First-principles data

Compound, Symmetry, System, measured, Theory, Remark, Result
NbMo₂TiS₈, "P3m1, no. 156", -3% [11̄00] uniaxial strain, -, LDA, -, density of states within about 0.4 eV of the Fermi level 0.297 states/eV per atom
Co₈NbTa₃, "R3m, no. 160", AFM stacking of FM (112̄0) layers, -, PBE, -, density of states within about 0.4 eV of the Fermi level 1.498 states/eV per atom; largest spin moment on one atom 0.001 μB; energy relative to the ferromagnetic start 3.46 meV per Co atom
rock-salt ZrN, Fm-3m, -, "shear modulus = 153 GPa (rock salt, average shear modulus), Young's modulus = 510 GPa (fcc), Poisson's ratio = 0.25", PBEsol, -, density of states within about 0.4 eV of the Fermi level 0.315 states/eV per atom; shear modulus (Hill average) 164.1 GPa; Young's modulus (Hill average) 409.4 GPa; Poisson's ratio (Hill average) 0.247; longitudinal speed of sound in a polycrystal 8.130 km/s; transverse speed of sound in a polycrystal 4.710 km/s
NbTa₃C₂, "P2₁/m, no. 11", -, -, PBEsol, -, density of states within about 0.4 eV of the Fermi level 0.336 states/eV per atom; energy relative to the P2/m order -0.074 meV/atom
Co2Ni3Si10, I4/mmm, -, -, r²SCAN+rVV10, -, density of states within about 0.4 eV of the Fermi level 0.172 states/eV per atom
NbZr₂HfO₈, "Pmm2, no. 25", +1.5% [100] uniaxial strain, -, PBEsol, doubtful, density of states within about 0.4 eV of the Fermi level 0.256 states/eV per atom
Ti₂ZrBa₃S₉, "P4mm, no. 99", -, -, PBE, -, density of states within about 0.4 eV of the Fermi level 0.149 states/eV per atom
Hg₈PdV₃, "P4/mmm, no. 123", lattice parameters set to V₃PdZn₈ values, -, PBE, "doubtful: the average over energy may be far from the value at the Fermi level itself, and can even change the other way", density of states within about 0.4 eV of the Fermi level 0.707 states/eV per atom
Ti₆TaNbSi₈, "Pmm2, no. 25", -, -, r²SCAN, -, density of states within about 0.4 eV of the Fermi level 0.545 states/eV per atom
NiSe2, Pa-3, +1.5% biaxial strain in the (111) plane, -, PBEsol, -, "density of states within about 0.4 eV of the Fermi level 0.613 states/eV per atom; energy relative to the unstrained cell 4.257 meV/atom; mean in-plane stress, positive in tension 2.633 GPa"
Ni₂IrRuSi₈, "P4/mmm, no. 123", -, -, r²SCAN, -, density of states within about 0.4 eV of the Fermi level 0.272 states/eV per atom
Re₂CrO₉, "P4/mmm, no. 123", lattice parameters set to WRe₂O₉ values, -, WC, doubtful, density of states within about 0.4 eV of the Fermi level 0.252 states/eV per atom
TaSiC2, Pm, -, -, PBEsol, -, density of states within about 0.4 eV of the Fermi level 0.346 states/eV per atom
Ti₇CN₆, "R3̄m, no. 166", -, -, PBEsol, -, density of states within about 0.4 eV of the Fermi level 0.377 states/eV per atom
AlTa₃C₂, "P6₃/mmc, no. 194", -, -, RPBE, -, density of states within about 0.4 eV of the Fermi level 0.206 states/eV per atom
NbTi₂N₃, "C2/m, no. 12", -, -, LDA, -, density of states within about 0.4 eV of the Fermi level 0.419 states/eV per atom; shear modulus (Hill average) 194.3 GPa; Young's modulus (Hill average) 486.8 GPa